Calculated properties

formula  space group  functional  remark  enthalpy of formation [eV per atom]
Y₄BiP₃S₄  I4̄2m  PBEsol  -  -1.57
RbO₈  C2/m  PBEsol  -  -0.40
Na₂IrO₄  C2/m  MACE-MPA-0 (machine-learned potential)  -  -1.27
Sc2TaNbO8  Immm  WC  doubtful: it includes the strain energy of another functional's geometry  -3.16